compound	symmetry	method	remark	mixing enthalpy with respect to C2/m Pb₂Ti₃O₈ and C2/m Ba₂Ti₃O₈ [meV atom⁻¹]
barium lead titanium oxide (BaPbTi₃O₈)	Cm, #8	SevenNet-l3i5 (machine-learned potential)	doubtful: the cell and its end members may not have kept one structure	-11.27